formula & space group & functional & surface energy weighted by Wulff facet area fractions [J/m2] & area fraction of the dominant facet family in the Wulff shape [%] & ECS flatness & elongation of the equilibrium morphology & Wadell sphericity of the Wulff polyhedron & formation energy E$_f$ of 5 nm NPs [eV/atom] \\
\hline
Au$_7$Cu$_{23}$Tl$_2$ & I4/mmm, tetragonal & r²SCAN & 0.70 & 64 & 3.52 & 1 & 0.71 & 0.109 \\